crystal	symmetry	theory	γ_surf [J m⁻²]
Ba2CdNbO6(100) surface	Fm-3m	r²SCAN	0.91